optB86b-vdW on r²SCAN geometries run on Mo3Al [Pm-3n], molybdenum-site titanium, chemical-potential range limited by precipitation of the pure elements or by vacancies forming spontaneously, without other compounds as competing phases (remark: not checked against measurements) finished: solution energy of Ti under Mo-rich conditions, relative to bulk Ti = -0.42 eV, solution energy of Ti under Al-rich conditions, relative to bulk Ti = -0.72 eV
r²SCAN+rVV10//rev-vdW-DF2 run on reaction Ni(EtCp)* → Ni(cyclo[C(CHCH3)CHCHCHCH])* + H* on Al-terminated NiAl(100) (remark: this method puts whole depositions too far uphill) finished: ΔE_r (each adsorbed species calculated separately) = -0.21 eV
r2SCAN run on 2H-MoS2 [P63/mmc], C on S's site next to W on Mo's site, 2H polytype, at the measured lattice, charge 0, Cs symmetry finished: C-W bond distance at the defect site = 2.017 angstrom, total spin moment m_spin = 0 μB
PW6B95-D3(BJ)//ωB97X-D3(BJ) run on the reactant complex of the gas-phase ligand exchange WH2Cl3 + SiH4 → WH3Cl2 + SiH3Cl, doublet (remark: not checked against measurements; a structure keeps a stray imaginary mode; strong spin-orbit coupling is left out) finished: 298 K enthalpy referenced to the isolated reactants = -17.8 kJ mol⁻¹
HSE06 ΔSCF on r²SCAN+rVV10 geometries run on bare β-Si3N4(10-10), surface N atom (bonded to 3 Si; 2.0 Å below the adsorbate-free surface's top heavy atom; N-Si 1.74 to 1.76 Å) beside intact adsorbed aniline, coverage 0.76 per nm² (remark: its lab check passed, but had no case like this; at best metastable, as a reacted form is lower; a bond of the surface opens) finished: N 1s core ionization energy (relative to the vacuum level of the surface with no adsorbate, calibrated using one experimental peak) = 403.07 eV, ΔBE(N 1s) vs. the substrate peak = -0.52 eV
HSE06 run on 4H-silicon carbide [P63mc], oxygen–phosphorus defect pair (O_i–P_C), 4H polytype, charge 0, spin 1/2, on the quasi-cubic site of C, about C1 symmetry, nucleus: Si with 4 C at 1.88 to 1.90 Å, 2.69 Å from the atom with the most spin (remark: this charge is never the stable one; probably depends on the cell's size; sensitive to the k-mesh) finished: Voronoi spin population of the atom = 0.048 electrons, PAW-sphere s spin population of the atom = 0.003 electrons, N_p↑ − N_p↓ in the atom's PAW sphere = 0.004 electrons, d-projected spin magnetization within the atom's PAW sphere = 0.011 electrons
ωB97X-D3(BJ) run on In(CH3)3 + BBr3 → In(CH3)2Br + BBr2CH3 (gas-phase ligand exchange) finished: r(In–Br) for the bond formed in the first product = 2.49 angstrom, Mayer bond index for the In-Br bond formed in the first product = 0.93, partial atomic charge (Hirshfeld) on In in product 1 = 0.59 e, r_B–C (new bond in product 2) = 1.55 angstrom, second-product Mayer bond order for the newly created B–C bond = 1.23, charge on the boron centre in the second product by Hirshfeld partitioning = 0.14 e
HISS run on argutite (germania), germanium-site molybdenum, N↑ − N↓ equivalent to 0 μB at q = +2 and 1 μB at q = +1 (remark: this method missed its lab check) finished: double donor level (2+/+) above E_v = 1.03 eV, double donor level (2+/+) below E_c = 4.01 eV
HSE06 run on rutile stannic oxide, antimony at an interstitial site, lowest-energy structure on the migration pathway (remark: not checked against measurements) finished: lowest principal value of the force dipole tensor at defect charge q = +3, Fermi level at the top of the valence band (positive when it dilates the crystal) = 26.6 eV, second-largest principal value of the elastic dipole tensor P_ij at q = +3 with the Fermi level at the valence band edge (positive sign for expansion) = 34.3 eV, largest elastic dipole eigenvalue at charge +3, Fermi energy at the valence-band maximum (positive if the lattice expands) = 35.5 eV
r2SCAN run on wurtzite GaN [P63mc], B on Ga's site next to Cd on Ga's site, charge -1, C1 symmetry, local vibrational mode: the 5th highest of 7, in a phonon gap (remark: its lab check passed, but had no case like this) finished: ¹¹B→¹⁰B isotope shift of the harmonic frequency for the defect's B atom = 4.3 cm-1
transition-state theory on ωB97M-V//r²SCAN+rVV10 run on H-terminated Ge(100)-(2×1) with one H per dimer atom, reaction Ge-H* + AlMe3 → Ge-Me* + AlHMe2 (ligand's swap with surface hydrogen), 1.28 nm² surface cell (remark: not checked against measurements) finished: log10 k (s⁻¹) for barrier crossing from the adsorbed state, 300 °C = 0.8, log10 k (s⁻¹) for barrier crossing from the adsorbed state, 400 °C = 2.5
CCSD(T) with measured sublimation enthalpies and rev-vdW-DF2's formation energy of the solid run on reaction Cu(P(CH3)3)Cp(g) + 2 AlH3(N(CH3)3)(g) → CuAl(s) + AlCp(g) + 2 N(CH3)3(g) + P(CH3)3(g) + 3 H2(g) finished: change in enthalpy on reaction, ΔH, at 298 K = 0.77 eV
r2SCAN run on hcp-Ru STGB (11-22)[1-100] with Zr solute, replacing the most tightly squeezed ruthenium atom, one solute atom for every 0.95 nm² (remark: this method missed its lab check) finished: segregation energy ΔE_seg from a bulk Ru substitutional site (negative if bound) = -0.03 eV
r²SCAN on HSE06 geometries run on rutile titania [P42/mnm], titanium-site manganese, charge +1, spin 2, about C1 symmetry, nucleus: O with 1 Mn at 1.89 Å and 2 Ti at 1.92 to 2.05 Å, 1.89 Å from the atom with the most spin, mean of 4 alike (remark: a lower, rearranged state exists) finished: ¹⁷O quadrupolar coupling constant C_Q = -3.34 MHz, Voronoi spin population of the atom = 0.075 electrons
HSE06 run on W replacing Ga, with added F, close to the interface of the a-SiO2/a-InGaZnO4 heterostructure, model no. 2, 4.0 angstroms inside the InGaZnO4 (amorphous) from interface 1 (remark: one site in one model; includes a wider rearrangement of the stack; an unsure charge correction; not checked against measurements) finished: F binding energy relative to interstitial F 7.0 Å into a-InGaZnO4, positive if bound, E_F at the VBM of a-InGaZnO4 = 0.94 eV
PBEsol at r²SCAN's lattice run on polar orthorhombic hafnia [Pca21], hydrogen–tantalum defect pair (H_i–Ta_Hf), charge -1, C1 symmetry, local vibrational mode: the 2nd highest of 3 finished: harmonic vibrational wavenumber = 1396 cm-1